Simulation summary

According to TM, Bi1 O6 Pt1 Tl1 [P312, no. 149] has a density of states within about 0.2 eV of the Fermi level of 0.174 states/eV per atom. At the r²SCAN+SOC level, Ba1 Cd6 Zn1 [P4/mmm, no. 123] ((110) biaxial strain, ε = -1%) shows a density of states within about 0.2 eV of the Fermi level of 0.458 states/eV per atom. At the HSE12s level, Nb7 Ta2 [C2/m, no. 12] (under an applied pressure of 4 GPa) shows a density of states within about 0.2 eV of the Fermi level of 1.161 states/eV per atom. According to HSE06, Bi1 In2 Ni3 [P6/mmm, no. 191] has a density of states within about 0.2 eV of the Fermi level of 0.375 states/eV per atom. According to r2SCAN, Ag4 Mg1 Pd4 [I4/mmm, no. 139] (+3% equibiaxial strain in (110), other strain components zero) has a density of states within about 0.2 eV of the Fermi level of 0.325 states/eV per atom, an energy relative to the unstrained cell of 22.00 meV/atom and a mean in-plane stress, positive in tension of 6.767 GPa. According to r2SCAN, Ga1 Y1 Zn1 [P63/mmc, no. 194] has a density of states within about 0.2 eV of the Fermi level of 0.386 states/eV per atom. At the OFR2 level, Lu1 Mg1 Ni2 P2 [P-3m1, no. 164] (fixed MgLaNi2P2 cell) shows a density of states within about 0.2 eV of the Fermi level of 0.610 states/eV per atom. According to rVV10, arsenic(II) sulfide [C2/m, no. 12] has a density of states within about 0.2 eV of the Fermi level of 0.091 states/eV per atom. According to HSE06, Ba1 Pb3 Rh1 [I4mm, no. 107] has a density of states within about 0.2 eV of the Fermi level of 0.384 states/eV per atom, a shear modulus (Hill average) of 23.75 GPa, a Young's modulus (Hill average) of 62.50 GPa, an elastic constant C11 of 98.87 GPa, an elastic constant C12 of 28.84 GPa and an elastic constant C13 of 41.59 GPa. At the WC level, B2 CuZn shows a density of states within about 0.2 eV of the Fermi level of 0.244 states/eV per atom and a mean Fermi velocity of 12.97 10⁵ m/s. According to r²SCAN+SOC, Hg2 Sb1 Zr1 [I-4m2, no. 119] ((001) biaxial strain, ε = -1.6%) has a density of states within about 0.2 eV of the Fermi level of 0.454 states/eV per atom and a mean Fermi velocity of 4.771 10⁵ m/s. According to LDA, Co3 Nb3 Pt2 [Pmm2, no. 25] has a density of states within about 0.2 eV of the Fermi level of 1.091 states/eV per atom, a spin polarisation near the Fermi level of -29.34 % and a largest spin moment on one atom of 1.243 μB. According to r²SCAN-L, LiCu4In [F-43m] has a density of states within about 0.2 eV of the Fermi level of 0.433 states/eV per atom. According to LAK, Au1 Nb1 [P4/mmm, no. 123] has a density of states within about 0.2 eV of the Fermi level of 0.730 states/eV per atom and a mean Fermi velocity of 5.735 10⁵ m/s. At the TM level, BaNi3 [R-3m] shows a density of states within about 0.2 eV of the Fermi level of 0.894 states/eV per atom and a mean Fermi velocity of 2.881 10⁵ m/s. According to WC, Ta2VSiC4 [P3m1] has a density of states within about 0.2 eV of the Fermi level of 0.553 states/eV per atom.